{"compound": "MgO", "space_group": "Fm-3m", "system": "point defect Zn_Mg, charge state q = 0", "method": "HSE06 (partly with r²SCAN force constants) + T-matrix", "remark": "not checked against measurements", "lowest-lying phonon scattering resonance frequency, phase-shift derived, sharp or broad [THz]": 5.1}
{"compound": "MgAl2O4 spinel", "space_group": "Fd-3m", "system": "Bi on Al's site", "method": "HSE06", "distance between Bi and its nearest neighbor O in the -2 charge state [Å]": 2.30, "displacement of Bi from the lattice site in charge state -2 [Å]": 0.01, "distance between Bi and its nearest neighbor O in the -3 charge state [Å]": 2.40, "displacement of Bi from the lattice site in charge state -3 [Å]": 0.01}
{"compound": "gas-phase silylation Ir(hfac)(CO)2 + Si2H6 → Ir(SiH3)(CO)2 + SiH3OC(CF3)(CHC(CF3)(O))", "system": "hfac: hexafluoroacetylacetonate", "method": "ωB97X-D3(BJ)", "length of the newly formed Ir–Si bond in the first product [Å]": 2.30, "Mayer bond order of the new Ir-Si bond in the first product": 1.12, "q_Ir (Hirshfeld, product 1) [e]": -0.03, "r(Si–O) for the bond formed in the second product [Å]": 1.69, "Mayer's bond order for the new silicon-oxygen bond in the second-listed product": 0.99, "Hirshfeld partial charge q(Si) in the second product [e]": 0.40}
{"compound": "gas-phase ligand exchange Sc(Me-amd)Cp2 + BH3 → ScHCp2 + BH2N(C(CH3)(NCH3))(CH3)", "system": "Me-amd: N,N'-dimethylacetamidinate", "method": "transition-state theory with Eckart tunneling on r²SCAN-D4//ωB97X-D3(BJ)", "remark": "not checked against measurements; the pair may be trapped as a complex", "log10(k∞/cm³ molecule⁻¹ s⁻¹) at 100 °C": -22.1, "log10(k∞/cm³ molecule⁻¹ s⁻¹) at 200 °C": -20.5, "log10(k∞/cm³ molecule⁻¹ s⁻¹) at 300 °C": -19.5, "log10(k∞/cm³ molecule⁻¹ s⁻¹) at 400 °C": -18.7}
{"compound": "Hf diffusion along the Σ3 (111)[1-10] symmetric tilt grain boundary in fcc Cu", "method": "r²SCAN", "remark": "this method missed its lab check", "energy barrier for migration along [1-10] of the pair formed by Hf on a Cu site and a Cu vacancy [eV]": 0.69, "energy barrier for migration along [11-2] of the pair formed by Hf on a Cu site and a Cu vacancy [eV]": 0.69}
{"compound": "layered hexagonal (held flat) AlN with Mg on 8.33% of the cation sites and Hf on 8.33% of the cation sites", "system": "clamped to the wurtzite phase's (0001) plane at +2% biaxial strain, one quasi-random Al40Mg4Hf4N48 cell", "method": "r²SCAN+rVV10", "effective coordination of N atoms": 3.9, "average length of bonds to N [Å]": 1.904}
{"compound": "wurtzite AlN", "system": "point defect Al_N, μ_tot(q = 0) = 2 μB, μ_tot(q = -1) = 1 μB", "method": "HISS", "remark": "such values missed their lab check", "E_rel (q = 0, from the q = -1 geometry) [eV]": 0.72, "HR factor, q = 0, starting at the q = -1 geometry": 13, "effective vibrational quantum ħΩ at charge 0 along the generalized coordinate Q between charge states 0 and -1 [meV]": 46, "E_rel (q = -1, from the q = 0 geometry) [eV]": 0.72, "HR factor, q = -1, starting at the q = 0 geometry": 13, "effective vibrational quantum ħΩ at charge -1 along the generalized coordinate Q between charge states 0 and -1 [meV]": 46}
{"compound": "an O vacancy with 2 N in place of 2 O beside it near the interface of Al2O3 on Al0.25Ga0.75N(0001)", "system": "0.8 Å into the amorphous Al2O3 from interface 1, the Ga face, (0001), of Al0.25Ga0.75N against Al2O3", "method": "HSE06", "remark": "one site in one model", "total spin magnetization in charge state 0 [μ_B]": 0.00}
{"compound": "SiF_ad on the Si termination of tetragonal WSi2(112) already bearing O adatoms at an areal density of 12.9 nm⁻²", "system": "slab area 1.24 × 10⁻¹⁴ cm² per cell", "method": "RPBE//rev-vdW-DF2", "remark": "the same calculation in rev-vdW-DF2 missed its lab check on clean surfaces; the surface itself rearranges; the layer rearranges into a higher form than its reference, and a lower one may exist; may include a further rebuilding of the surface", "formation energy taking HF(g), SiH4(g) and H2(g) as reference states [eV]": 0.38, "change in adsorbate binding energy from the clean surface (positive = weakened, negative = strengthened) [eV]": 1.24}
{"compound": "4H-SiC", "space_group": "P63mc", "system": "Si on C's site next to interstitial F, on the quasi-cubic site of C, net spin 0 μB at charge +3 and 1 μB at charge +2", "method": "DD-r²SCAN", "remark": "one charge is never the lowest (negative U)", "(3+/2+) thermodynamic transition level above the valence band edge [eV]": 1.08, "(3+/2+) thermodynamic transition level below the conduction band edge [eV]": 2.43}
{"compound": "atomic P adsorbed on Al/Cu-terminated θ-CuAl2(101)", "method": "rev-vdW-DF2", "minimum adsorbate–surface P–Al distance [Å]": 2.43, "minimum adsorbate–surface P–Cu distance [Å]": 2.46}
{"compound": "splitting of surface-bound SiCl3CH2CHCH2 into surface-bound SiCl2CH2CHCH2 and one chlorine adatom on the nickel/silicon-terminated (010) face of NiSi (b the shortest axis, c the longest)", "method": "rev-vdW-DF2", "remark": "this method missed its lab check; the saddle is mainly another motion than the bond's breaking", "activation barrier relative to the adsorbed reactant [eV]": 0.47, "ETS relative to the gas-phase reactant [eV]": -1.61}
{"compound": "Ti substituting for Sc at the coincidence interface of Al3Sc(111) with Ti-terminated TiN(111)", "system": "minimum-energy site, areal solute density 1/0.87 nm⁻², commensurate 1:4 surface cells, θ = 0°, ε(TiN) = -3.4%, -3.4%", "method": "r²SCAN", "remark": "an idealized interface, with no sites tried inside the TiN", "shortest Ti-Al distance from the solute [Å]": 2.79, "r_min(Ti–Ti) measured from the solute [Å]": 2.96, "local magnetic moment of the Ti solute from Hirshfeld analysis [μ_B]": 0.00, "Ti solute Voronoi volume [Å^3]": 16.7}
{"compound": "F-covered monoclinic ZrO2(-111), 18.0 F atoms/nm²", "system": "reaction Zr* + 4 F* + 2 THF(g) → Zr vacancy + ZrF4(THF)2(g) at a top Zr atom (originally bonded to 6 F; already out on the surface, 6.4 Å from its lattice site), rebuilt surface, 1.33 nm² simulation cell", "method": "r²SCAN+rVV10", "remark": "not checked against measurements; the last uptake includes an O atom's return to its site; the surface has many rebuilt forms, and lower ones may exist; the surface is metastable, as it has a lower form", "energy of the overall reaction per atom removed [eV]": 0.56}
{"compound": "reaction Ru(hfac)2(CO)2* → Ru(CF3C(O)CC(CF3)O)(hfac)(CO)2* + H* on Ru(0001) precovered with 5.0 O per nm²", "system": "1.59 nm² cell, hfac: hexafluoroacetylacetonate", "method": "harmonic transition-state theory on RPBE//rev-vdW-DF2", "remark": "the barrier may be too high, as the path starts above the reactants' lowest state; may be too fast, as any rise to the separated fragments isn't counted; the reactant is unbound in this method, so this means little", "log10 kf(200 °C) in s⁻¹": -11.5, "log10 kf(300 °C) in s⁻¹": -7.4, "log10 kf(400 °C) in s⁻¹": -4.4}
{"compound": "amorphous oxide with a metal composition of In:Ga:Zn = 2:2:1", "system": "O atom (bonded to 2 In and 1 Zn; to 2 In and 2 Zn without the defect; 1.80 Å from the defect) at interstitial H (charge +1; as a hydroxyl; nearest metals In at 2.7 Å, Zn at 2.9 Å, In at 3.0 Å, Zn at 3.0 Å and In at 3.0 Å)", "method": "HSE06 on r²SCAN geometries", "remark": "such values missed their lab check; a learned potential made the glass; includes a lasting rearrangement of the glass", "¹⁷O quadrupole coupling C_Q (eQV_zz/h) [MHz]": 3.82}
{"compound": "polar Pca2₁ phase of HfO2 with 3.12 cat.% Sr and 6.25 cat.% Ta", "system": "stress-free, one SQS (Hf29Ta2SrO64), homogeneous switching, polar layers become spacers and spacers become polar", "method": "LDA", "remark": "not checked against measurements; the band's highest image may be no saddle; another path to the same state is lower", "barrier height for polarization switching [meV per formula unit]": 120.2}
{"compound": "amorphous In-Zn oxide (In:Zn = 2:1)", "system": "In atom (bonded to 6 O; 3.94 Å from the defect) at an O vacancy holding one H (charge +1; as H on metal; the missing O was bonded to 3 In and 1 Zn; nearest metals In at 2.1 Å, In at 2.2 Å, In at 2.5 Å, Zn at 2.7 Å and In at 3.6 Å)", "method": "r²SCAN", "remark": "not checked against measurements; a learned potential made the glass; includes a lasting rearrangement of the glass; without the cell's charged background, about 0.2 eV higher per unit of positive charge; with the core hole its sign may differ", "initial-state In 1s core-level binding energy shift relative to the In average in the defect-free film [eV]": 0.10, "initial-state contribution to the In 1s binding energy shift, referenced to the same atom with no defect present [eV]": -0.12}
{"compound": "amorphous SiBCN containing 8 atomic percent hydrogen (modeled as Si28B24N54C8H10)", "system": "one Xe atom", "method": "rev-vdW-DF2 on r²SCAN+rVV10 geometries", "remark": "not checked against measurements; the glass is a bond-switching model; in some cells counted from a lower form of the glass", "ΔE_sol (free gas → lowest-energy site, negative if exothermic, median over 5 cells) [eV]": -0.19}
{"compound": "pristine (0001) facet of β-phase Si3N4", "system": "surface N atom (bonded to 2 Si, and to Si of the adsorbate; 0.2 Å below the adsorbate-free surface's top heavy atom) beside reacted SiHMe3 (split into C2H7Si (on N and Si) and CH3 (on Si)), adsorbed at an areal density of 0.67/nm²", "method": "r²SCAN on r²SCAN+rVV10 geometries", "remark": "the surface is metastable, as it has a lower form; other products may be lower", "ground-state QTAIM charge of N [e]": -2.30, "final-state partial charge on N from Bader analysis, including the charge of the core hole [e]": -1.72}
{"compound": "non-crystalline Ga2O3", "system": "O atom (bonded to 2 Ga; to 3 Ga without the defect; 1.68 Å from the defect) at an O vacancy (charge +2; the missing O was bonded to 3 Ga; nearest metals Ga at 1.6 Å, Ga at 2.0 Å, Ga at 2.1 Å, Ga at 3.6 Å and Ga at 3.6 Å)", "method": "r²SCAN", "remark": "not checked against measurements; a learned potential made the glass; includes a lasting rearrangement of the glass; without the cell's charged background, about 0.2 eV higher per unit of positive charge; with the core hole its sign may differ", "initial-state O 1s core-level binding energy shift relative to the O average in the defect-free film [eV]": -0.40, "initial-state contribution to the O 1s binding energy shift, referenced to the same atom with no defect present [eV]": -0.41}
{"compound": "CCHCHC(C)C* → CCHCHCC* + C* on O-precovered Ir(211) (3.7 O/nm²)", "system": "slab area 1.09 × 10⁻¹⁴ cm² per cell", "method": "rev-vdW-DF2", "remark": "the layer rearranges into a higher form than its reference, and a lower one may exist", "C–C separation in the transition state of the bond undergoing scission [Å]": 2.38, "abs(ν_imag) at the TS, rigid slab [cm^-1]": 258, "Bader charge on the adsorbate in the transition state (net) [e]": -1.00, "ZPE correction to the forward barrier [eV]": -0.10}
{"compound": "(001) surface of monoclinic WO3, bare at first, after ligand exchange of 0.9 O per nm² at a ratio of 2 Cl per O", "system": "removal of one surface atom as WO2Cl2(g), periodic surface cell, 1.08 nm² in area", "method": "HSE06//r²SCAN+rVV10", "remark": "not checked against measurements; an upper bound", "energy required for removal at the least strongly held site found, any ligands being taken from the surface [eV]": 2.59}
{"compound": "CoSi2", "space_group": "Fm-3m", "system": "vacancy-mediated Zn diffusion, Si sublattice, paired with V_Si, rich limits at the elemental references or the onset of spontaneous vacancy formation, other compounds not considered", "method": "optB86b-vdW on r²SCAN geometries", "remark": "the same calculation in r2SCAN missed its lab check; a structure wasn't relaxed in its final electronic state; an upper bound; diffusion in real samples may be far faster", "activation energy of diffusion with equilibrium vacancies, Co-rich [eV]": 2.80, "activation energy of diffusion with equilibrium vacancies, Si-rich [eV]": 3.47}
{"compound": "bilayer of H-MoSTe (S-Mo-Te from the bottom) on H-MoSTe (Te-Mo-S from the bottom) sliding from AbA BcB to AbA CaC stacking", "system": "sites labeled bottom to top, uppercase for anions and lowercase for cations", "method": "r²SCAN+rVV10", "remark": "not checked against measurements", "cell parameter a (kept at the isolated-layer value) [Å]": 3.350, "magnitude of the electrostatic potential step across a lone H-MoSTe layer on this lattice [V]": 1.521, "change in the potential step ΔV = V(vacuum above) − V(vacuum below) [mV]": 160.7, "switchable 2D polarisation (half the magnitude of the change in vertical dipole per unit area) [pC/m]": 0.712, "interlayer adhesion energy [meV Å⁻²]": 22.26, "barrier height along the sliding path [meV per unit cell]": 17.85}
{"compound": "polar orthorhombic (Pca21) HfO2 with Sc on 3.12% of the cation sites and P on 3.12% of the cation sites", "system": "stress-free, one quasi-random Hf30ScPO64 cell", "method": "LDA", "one third of the trace of the static dielectric tensor at fixed strain": 21.4, "static dielectric constant for E ∥ a (long axis), clamped cell": 19.0, "static dielectric constant along b at fixed strain": 22.9, "low-frequency dielectric constant along [001], the polar axis, at constant strain": 22.2}
{"compound": "Ag", "space_group": "Fm-3m", "system": "free-standing 1.19 nm thick (111) film, 5 atomic layers, with 6.9 Cl atoms/nm² adsorbed in an ordered layer on the top face, 300 K, current along [1-21]", "method": "RPBE on rescaled r²SCAN geometries", "remark": "not checked against measurements; the adsorbed atoms are so close that they probably repel and overlap", "ballistic conductance per unit width for a Fermi level shift of -0.2 eV [G₀/nm]": 11.9, "ballistic conductance per unit width for a Fermi level shift of -0.1 eV [G₀/nm]": 11.4, "ballistic conductance per unit width for a Fermi level shift of +0.1 eV [G₀/nm]": 10.8, "ballistic conductance per unit width for a Fermi level shift of +0.2 eV [G₀/nm]": 10.1}
{"compound": "amorphous indium gallium oxide with an atomic In:Ga ratio of 2:1", "system": "O atom (bonded to 2 In and 1 Ga; to 3 In and 1 Ga without the defect; 2.61 Å from the defect) at interstitial H (charge -1; as a hydroxyl; nearest metals Ga at 2.4 Å, In at 2.5 Å, In at 2.7 Å, In at 2.7 Å and In at 2.8 Å)", "method": "HSE06 on r²SCAN geometries", "remark": "such values missed their lab check; a learned potential made the glass; metals trap two of the electrons, and in HSE06 such forms are almost never as stable as charge +1", "¹⁷O quadrupole coupling C_Q (eQV_zz/h) [MHz]": -3.51}
{"compound": "substitutional In on the Ti site in amorphous Ru50Ti50", "system": "arithmetic mean over sites", "method": "r²SCAN", "remark": "not checked against measurements; a learned potential made the glass; only 1 site gave a value; sites were chosen for an easy hop of the host's atom", "Eb(solute–V_Ti), neighbouring pair, positive for attraction [eV]": 0.04, "vacancy-mediated migration barrier into an adjacent Ti vacancy [eV]": 1.16}
{"compound": "amorphous Ga-Zn oxide (Ga:Zn = 1:5)", "system": "O atom (bonded to 4 Zn; 3.02 Å from the defect) at an O vacancy holding one H (charge -1; as H on metal; the missing O was bonded to 5 Zn; nearest metals Zn at 2.0 Å, Zn at 2.0 Å, Zn at 2.2 Å, Zn at 2.4 Å and Zn at 2.5 Å)", "method": "r²SCAN", "remark": "such values missed their lab check; a learned potential made the glass; it may ionize in a larger cell; metals trap two of the electrons, and in HSE06 such forms are almost never as stable as charge +1", "¹⁷O quadrupole coupling C_Q (eQV_zz/h) [MHz]": -0.64, "quadrupolar asymmetry parameter ηQ": 0.32}
{"compound": "monoclinic ZrO2", "space_group": "P2_1/c", "system": "V_O-Ti_Zr pair, charge +1, spin 1/2, on the O site with 3 Zr at a mean 2.09 Å, about C1 symmetry, nucleus: Ti with 6 O at 1.95 to 2.33 Å, part of the defect and with the most spin", "method": "PBEsol on HSE06 geometries", "integrated spin magnetization in the atom's Voronoi volume [electrons]": 0.726}
{"compound": "reaction AlH(CH3)2 + CH3CH(CH3)OH → AlH(CH3CH(CH3)O)(CH3) + CH4 in the gas phase", "method": "ωB97X-D3(BJ)", "activation entropy at 298 K and 1 bar relative to the separated reactants on the singlet surface [J/(mol K)]": -183.1, "change in zero-point energy on going from the free reactants to the singlet transition state [kJ/mol]": -2.1}